Computed values

Formula; Space group; Case; Method; Result
Hf2ZrS6; R-3; -; HSE06@PBE; computed band gap 1.72 eV
CoPtGeSi(010) slab; #26; thickness t = 18.1 Å; PBEsol; electronic density of states near the Fermi level (within about 0.2 eV) 0.323 states/eV per atom
CaAl2Ge2(11-20) slab; #164; thickness t = 6.3 Å; PBEsol+D3(BJ); electronic density of states near the Fermi level (within about 0.2 eV) 0.269 states/eV per atom
MgHg3Zn4S8; #160; -; PBEsol; "orientationally averaged effective hole mass (harmonic average) 0.276 m_e; ΔH_mix relative to HgZnS2 (R3m) and MgZnS2 (R3m) -0.725 meV atom⁻¹"